First-principles data

cesium platinum telluride (Cs2PtTe3) [P21/m, monoclinic] / r2SCAN+rVV10 / formation enthalpy -0.88 eV atom⁻¹
In16SbTe7S16 [Cmm2] / HSEsol / formation enthalpy -0.55 eV atom⁻¹